First-principles data

When oxygen-site phosphorus (4-fold site) in M-type lutetium orthotantalate (6.25% P) is calculated with r2SCAN, the a is 7.118 angstrom, the lattice parameter b is 11.02 angstrom, the c is 5.118 angstrom, the mean separation between the doped site and its nearest neighbour (NN) is 2.421 angstrom and the change in average atomic volume is 6.729 %.
When a neutral vacant molybdenum site (next to 6 Al and 8 Mo) in Al₃Mo₄ (space group I4/mmm) (35-atom cell, Al-rich) is calculated with PBEsol, the energy of formation is 2.7 eV.
When a (100)-oriented surface of HgTe₃Zn₂ (space group I4̄m2) (4.4 Å film) is calculated with HSE06, the mean NN distance is 2.615 angstrom, the film thickness (nucleus to nucleus) is 2.748 angstrom and the shortest interatomic contact is 2.579 angstrom.
We ran OFR2 on a neutral vacant palladium site in F₃PdTl (space group Pm3̄m) (40-atom cell, from the pure elements) (remark: doubtful: it includes the strain energy of another functional's geometry) and found that its energy of formation is -0.7 eV.